DFT results

formula; symmetry; case; method; remark; surface energy [J/m²]
Sr-La-Zn compound SrLa3Zn2; P4/mmm; (101)-oriented surface, film 14.5 angstroms in thickness; HSE06; doubtful: it includes the strain energy of another functional's geometry; 0.79
thallium copper sulfide (TlCu3S2); C2/m; (100)-oriented surface, film 13.3 angstroms in thickness; r2SCAN; -; 0.56
Cd4ZnSe2Te3; R3m; (11-20)-oriented surface, film 8.8 angstroms in thickness; PET-OMat-S+D3(BJ) (machine-learned potential); -; 0.37
lanthanum iron gallium germanide (La3FeGa3Ge2); P-62m; (10-10)-oriented surface, film 18.5 angstroms in thickness; PET-OMat-S (machine-learned potential); -; 0.73
Pd-Ga compound PdGa; P213; (001)-oriented surface, film 9.8 angstroms in thickness; PBEsol; -; 1.30
vanadium rhodium arsenide (VRhAs); Pnma; (100)-oriented surface, film 12.1 angstroms in thickness; PET-OMat-S (machine-learned potential); -; 1.49
ordered Rb2S0.5Se0.5; R-3m; (11-20)-oriented surface, film 5.5 angstroms in thickness; PBEsol+D3(BJ); doubtful: it includes the strain energy of another functional's geometry; 0.33
Ag2CdGeS4; I-42m; (100)-oriented surface, film 5.6 angstroms in thickness; PBEsol; -; 0.62
MgCdSSe; Pmn21; (110)-oriented surface, film 10.8 angstroms in thickness; rev-vdW-DF2; doubtful: it includes the strain energy of another functional's geometry; 0.51
Hf-Pd-Cu-In compound HfPdCuIn; F-43m; (110)-oriented surface, film 13.6 angstroms in thickness; PET-OMAD-S (machine-learned potential); -; 1.49
Eu-Ir-Sn compound EuIrSn2; Cmcm; (001)-oriented surface, film 15.0 angstroms in thickness; HSE06; doubtful: it includes the strain energy of another functional's geometry; 0.99
YPd4Sb2; P42/mnm; (001) surface, 10.8 Å film; SevenNet-0 (machine-learned potential); -; 0.93
Mg-Y-Pd-Al compound Mg2YPd4Al; R-3m; (11-20)-oriented surface, film 4.5 angstroms in thickness; r2SCAN; -; 1.16
tungsten nickel silicide (WNiSi); Pnma; (001)-oriented surface, film 13.9 angstroms in thickness; HSE06; doubtful: it includes the strain energy of another functional's geometry; 2.90
SrB2C2; I4/mcm; (101)-oriented surface, film 8.9 angstroms in thickness; LAK; doubtful: it includes the strain energy of another functional's geometry; 1.21
InGa2BAs4; Cm; (010)-oriented surface, film 9.8 angstroms in thickness; HSE06; -; 0.45